DFT results

Q: What does r²SCAN+rVV10 give for an individual manganese atom adsorbed on Si(111) whose outermost atoms are each terminated by one hydrogen atom (remark: may depend on the cell and k-mesh)?
A: The distance to the nearest H atom (at the easiest hop's saddle) is 1.74 Å, the height above the clean surface's outermost atom (at the easiest hop's saddle) is -0.17 Å, the Bader charge (at the easiest hop's saddle) is 0.64 e and the magnitude of its Hirshfeld spin moment (at the easiest hop's saddle) is 3.46 μB.